Computed values

[r2SCAN+rVV10 on rev-vdW-DF2 geometries] bare Rh(111) substrate, ordered monolayer of the carboxylic acid C8H8O2 (R-COOH → RCOO* + ½ H2, R = benzyl) (remark: this kind of calculation missed its lab check): surface coverage that minimizes the energy per molecule (out of 3.22, 4.02 and 4.6) = 4.02 molecules/nm²
[BEEF-vdW on rev-vdW-DF2 geometries] Al2O3(0001) (α phase, clean surface), ordered monolayer of the carboxylic acid C7HF5O2 (R-COOH → RCOO* + H*, R = pentafluorophenyl, H* on a surface anion) (remark: this kind of calculation missed its lab check; at one density or more, a surface atom has sunk, which raises the work function, and another form may be as low): surface coverage that minimizes the energy per molecule (out of 2.04, 2.56 and 3.41) = 2.04 molecules/nm²
[optB88-vdW on rev-vdW-DF2 geometries] bare Co(0001) substrate, ordered monolayer of the sulfonic acid C10H5F17O3S (R-SO3H → RSO3* + ½ H2, R = 1H,1H,2H,2H-perfluorodecyl) (remark: this kind of calculation missed its lab check): surface coverage that minimizes the energy per molecule (out of 2.72, 3.17 and 3.81) = 3.81 molecules/nm²
[rev-vdW-DF2] bare TiO2(110) in the rutile structure, ordered monolayer of the amine C12H27N (R-NH2 → RNH2*, R = dodecyl) (remark: this kind of calculation missed its lab check; sensitive to the slab's thickness; at one density or more, not every molecule is bonded to the surface): surface coverage that minimizes the energy per molecule (out of 2.61, 3.49 and 5.23) = 2.61 molecules/nm²